First-principles data

Calculations on SiGeO4 (I-4) with LDA (remark: doubtful: it includes the strain energy of another functional's geometry) yield a formation energy referenced to the I-42d phases of SiO2 and GeO2 of 14.66 meV atom⁻¹.